Relaxed structures from a DFT study of N on P's site next to S on P's site in InP (F-43m)

They can include metastable forms, forms that only their symmetry keeps from distorting, and reference structures, such as a clean host or a free molecule. Many lattices were held, and may come from another functional. Learned potentials proposed many of the starting structures, and made any amorphous part.

A supercell with the defect (108 In, 1 N, 106 P and 1 S atoms, charge +1), relaxed in r2SCAN:
216
Lattice="0 0 17.7201 0 17.7203 0 -17.7203 0 0" pbc="T T T"
In -5.927 0 0
In -14.771 2.95 0.002
In -8.863 2.956 0.005
In -2.952 2.975 0.003
In -11.813 5.907 0.005
In -5.904 5.919 0.008
In -0.001 5.919 0
In -14.765 8.858 0.001
In -8.851 8.871 0.008
In -2.948 8.901 0.046
In -11.819 11.817 0.005
In -5.858 11.823 0.044
In -0.001 11.787 0.013
In -8.861 14.76 0.002
In -11.816 17.715 0.005
In -14.8 14.76 0.051
P -16.256 1.465 1.5
P -10.338 1.473 1.481
P -4.423 1.47 1.462
P -13.296 4.426 1.483
P -7.377 4.429 1.48
P -1.477 4.441 1.478
P -16.244 7.387 1.48
P -10.335 7.389 1.482
P -4.424 7.394 1.486
P -13.299 10.342 1.48
P -7.367 10.351 1.487
P -1.482 10.396 1.549
P -16.32 13.294 1.533
P -10.337 13.289 1.48
P -13.294 16.234 1.486
P -7.386 16.241 1.479
S -1.467 16.181 1.54
P -4.349 13.29 1.563
In -5.91 14.771 2.949
In -8.861 -0.002 2.96
In -2.998 0.035 2.997
In -11.825 2.941 2.96
In -5.905 2.95 2.961
In -0.006 2.973 2.957
In -14.767 5.914 2.958
In -8.847 5.919 2.961
In -2.952 5.917 2.962
In -17.714 8.864 2.954
In -11.819 8.865 2.959
In -5.86 8.906 2.963
In -14.779 11.807 2.959
In -8.857 11.819 2.96
In -11.811 14.757 2.963
In -14.8 17.67 2.96
In -2.768 11.973 3.139
In -0.117 14.529 3.191
P -13.319 1.448 4.423
P -7.354 1.447 4.435
P -1.458 1.465 4.428
P -16.243 4.433 4.433
P -10.336 4.428 4.429
P -4.426 4.429 4.428
P -13.315 7.41 4.437
P -7.356 7.411 4.422
P -1.476 7.392 4.432
P -10.336 10.34 4.43
P -16.312 10.401 4.436
P -4.361 10.405 4.428
P -13.301 13.29 4.43
P -7.372 13.289 4.431
N -1.473 13.286 4.435
P -16.319 16.187 4.426
P -10.337 16.24 4.432
P -4.349 16.157 4.43
In -0.171 11.971 5.749
In -2.768 14.582 5.747
In -14.769 2.949 5.904
In -8.848 2.94 5.901
In -2.952 2.952 5.902
In -11.824 5.918 5.901
In -5.906 5.911 5.903
In -0.005 5.911 5.904
In -14.809 8.903 5.901
In -8.855 8.863 5.903
In -2.959 8.868 5.911
In -11.816 11.817 5.903
In -5.895 11.808 5.912
In -14.779 14.761 5.913
In -8.857 14.76 5.901
In -11.819 17.715 5.903
In -5.858 17.676 5.897
In -0.001 17.707 5.933
P -1.478 10.399 7.321
P -16.312 13.284 7.319
P -4.362 13.292 7.316
P -1.482 16.171 7.324
P -16.244 1.473 7.384
P -10.336 1.471 7.377
P -4.419 1.463 7.373
P -13.293 4.43 7.379
P -7.38 4.428 7.378
P -1.476 4.427 7.378
P -16.251 7.393 7.376
P -10.337 7.387 7.379
P -4.429 7.386 7.381
P -13.3 10.345 7.375
P -7.379 10.339 7.382
P -10.336 13.29 7.38
P -13.299 16.24 7.378
P -7.367 16.233 7.369
In -0.005 8.902 8.818
In -14.809 11.819 8.817
In -5.86 14.758 8.814
In -8.851 17.712 8.849
In -2.947 17.675 8.819
In -14.765 -0.001 8.862
In -5.901 2.946 8.851
In -0.004 2.95 8.859
In -11.811 2.953 8.855
In -14.772 5.914 8.853
In -8.861 5.906 8.855
In -2.95 5.911 8.855
In -11.819 8.867 8.854
In -5.908 8.86 8.86
In -8.855 11.817 8.858
In -2.959 11.809 8.852
In -17.714 14.766 8.856
In -11.819 14.762 8.855
P -13.289 1.476 10.336
P -7.382 1.473 10.331
P -1.484 1.45 10.309
P -16.248 4.431 10.333
P -10.337 4.43 10.334
P -4.427 4.429 10.331
P -13.293 7.386 10.334
P -7.384 7.383 10.337
P -1.471 7.41 10.311
P -16.251 10.344 10.327
P -10.337 10.342 10.333
P -4.43 10.339 10.334
P -13.315 13.283 10.31
P -7.356 13.298 10.309
P -1.477 13.288 10.328
P -16.244 16.241 10.333
P -10.335 16.239 10.331
P -4.423 16.234 10.326
In -0.001 0 11.801
In -2.948 2.944 11.796
In -14.768 2.955 11.812
In -8.859 2.952 11.81
In -11.814 5.909 11.811
In -5.903 5.908 11.812
In -0.005 5.92 11.8
In -14.772 8.867 11.806
In -8.861 8.865 11.814
In -2.95 8.865 11.809
In -11.824 11.819 11.802
In -5.906 11.817 11.809
In -0.005 11.816 11.809
In -14.767 14.762 11.806
In -8.847 14.76 11.801
In -2.951 14.758 11.803
In -11.813 17.715 11.813
In -5.904 17.713 11.801
P -16.249 1.472 13.29
P -10.337 1.475 13.29
P -4.431 1.476 13.283
P -13.292 4.43 13.29
P -7.383 4.431 13.289
P -1.48 4.432 13.288
P -16.248 7.387 13.289
P -10.337 7.386 13.29
P -4.427 7.389 13.291
P -13.293 10.342 13.29
P -7.38 10.342 13.292
P -1.476 10.342 13.293
P -16.243 13.288 13.288
P -10.336 13.291 13.292
P -4.426 13.292 13.291
P -13.296 16.238 13.294
P -7.377 16.24 13.292
P -1.477 16.242 13.28
In -0.006 14.763 14.747
In -2.952 17.718 14.745
In -11.815 2.953 14.767
In -5.906 2.957 14.763
In 0 2.953 14.767
In -14.769 5.908 14.765
In -8.859 5.91 14.768
In -2.948 5.924 14.777
In -11.812 8.865 14.767
In -5.901 8.869 14.774
In -0.004 8.861 14.77
In -14.769 11.816 14.771
In -8.848 11.82 14.78
In -2.952 11.818 14.768
In -11.825 14.76 14.78
In -5.905 14.76 14.77
In -14.772 17.718 14.771
In -8.863 17.715 14.764
P -13.294 1.472 16.248
P -7.386 1.479 16.241
P -16.249 4.43 16.248
P -10.337 4.43 16.245
P -4.431 4.437 16.244
P -13.289 7.384 16.244
P -7.382 7.389 16.247
P -16.244 10.336 16.247
P -10.336 10.343 16.249
P -10.338 16.239 16.247
P -1.494 1.462 16.258
P -1.484 7.411 16.27
P -4.419 10.347 16.257
P -13.319 13.297 16.272
P -7.354 13.285 16.273
P -1.458 13.293 16.255
P -16.256 16.22 16.255
P -4.424 16.258 16.25
In -17.684 0.023 17.697
In -2.998 14.723 17.685
